First-principles data

Task: estimate the DFT (PBEsol) result for the (001) surface of TiPd4Ni3Ge4 (P-42m) (6.4 Å film).
Answer: work function 4.67 eV

Q: What does OFR2 give for a PdZn3(1 1 1) slab (Pm-3m, no. 221) (6.6 Å film)?
A: The work function is 4.67 eV.

Q: What does sX-LDA give for a (001) slab of InSn2 (about 7 Å thick, with Sb for the outermost Sn) (remark: doubtful)?
A: The work function is 4.80 eV.

Task: estimate the r2SCAN meta-GGA result for a PuIn(1 0 1) slab (P4/mmm, no. 123) (10.5 Å film).
Answer: work function 3.54 eV

Task: estimate the DFT (PBEsol) result for the (110) surface of PdAgZn2 (P4/mmm) (4.0 Å film).
Answer: work function 4.57 eV

Q: What does DFT-LDA give for an AgPS(1 0 0) slab (Pnma, no. 62) (17.7 Å film)?
A: The work function is 4.78 eV.

Q: What does r2SCAN meta-GGA give for a CaMgAu4In2(11-20) slab (R-3m, no. 166) (9.5 Å film)?
A: The work function is 4.07 eV.

Task: estimate the DFT (PBEsol) result for a LaNi2Zn5(0 1 0) slab (Immm, no. 71) (7.2 Å film).
Answer: work function 3.96 eV

Task: estimate the DFT-LDA result for the (100) surface of VCoNi2Si5 (Imm2) (5.7 Å film).
Answer: work function 4.94 eV

Task: estimate the DFT (PBEsol) result for the (100) surface of La2ScTe2S2 (I4/mmm) (7.2 Å film).
Answer: work function 3.21 eV

Q: What does DFT-LDA give for a La6CN2(1 0 0) slab (P-1, no. 2) (10.7 Å film)?
A: The work function is 2.53 eV.

Task: estimate the DFT-LDA result for the (11-20) surface of SrCaAu2Zn2 (P-3m1) (4.5 Å film).
Answer: work function 2.37 eV

Q: What does DFT (PBEsol) give for a Sc3MnC3(0 0 1) slab (Cmcm, no. 63) (4.7 Å film)?
A: The work function is 3.47 eV.

Q: What does DFT (PBEsol) give for the (001) surface of Pt6Cu5As (Immm) (17.6 Å film)?
A: The work function is 5.24 eV.

Task: estimate the r²SCAN+D3(BJ) result for a Ru2PtAl3(1 0 0) slab (Cmmm, no. 65) (8.4 Å film).
Answer: work function 4.86 eV

Q: What does DFT (PBEsol) give for an InNiSb(1 1 0) slab (F-43m, no. 216) (4.4 Å film) (remark: doubtful)?
A: The work function is 4.38 eV.

Task: estimate the HSE06 hybrid DFT result for the (100) surface of In2SeS (P2/m) (9.3 Å film).
Answer: work function 5.05 eV

Q: What does BEEF-vdW give for a Pd5Ni(1 1 0) slab (P4/mmm, no. 123) (5.8 Å film)?
A: The work function is 5.22 eV.

Task: estimate the r2SCAN meta-GGA result for a Ni2SeTe2(0 0 1) slab (P-1, no. 2) (19.9 Å film).
Answer: work function 4.77 eV

Q: What does HSE06 hybrid DFT give for the (001) surface of FePt2 (I41/amd) (23.0 Å film) (remark: doubtful: the cells may be in different spin or electronic states, so their differences needn't come from the stated change)?
A: The work function is 4.96 eV.

Q: What does r2SCAN meta-GGA give for a RhPtCu2(11-20) slab (R3m, no. 160) (4.0 Å film)?
A: The work function is 4.67 eV.

Q: What does HSE06 hybrid DFT give for a (100) slab of Ir4Al (about 9 Å thick ({310} on the underlying cubic axes))?
A: The work function is 4.79 eV.

Task: estimate the HSE06 hybrid DFT result for the (100) surface of Ni2CuIn (I-4m2) (5.6 Å film).
Answer: work function 4.50 eV

Task: estimate the HISS result for a (0001) slab of TiZn3 (about 8 Å thick, with Pt for the outermost Zn).
Answer: work function 4.83 eV

Q: What does DFT-LDA give for the (110) surface of HfMoSi4 (P4/mmm) (6.8 Å film)?
A: The work function is 4.55 eV.

Task: estimate the mTASK result for a Zr2Pd2AlSb(1 1 0) slab (I-42d, no. 122) (8.8 Å film).
Answer: work function 3.31 eV

Task: estimate the r2SCAN meta-GGA result for a Sc6Zr2O(1 0 0) slab (C2/m, no. 12) (5.8 Å film).
Answer: work function 3.35 eV

Q: What does DFT (PBEsol) give for an Ir2Ni5Ga(1 1 0) slab (Fmmm, no. 69) (6.3 Å film)?
A: The work function is 5.21 eV.

Q: What does optPBE-vdW give for the (010) surface of GeSi3C3Sn (Amm2) (13.8 Å film)?
A: The work function is 5.00 eV.

Q: What does MS1 give for the (10-10) surface of VAu3 (P63/mmc) (9.9 Å film) (remark: not the ground state)?
A: The work function is 4.89 eV.

Task: estimate the r2SCAN meta-GGA result for the (001) surface of TiCoP (Pnma) (13.5 Å film).
Answer: work function 3.68 eV

Q: What does DFT (PBEsol) give for the (10-10) surface of RhAl6Ge2 (P-62m) (11.6 Å film)?
A: The work function is 4.04 eV.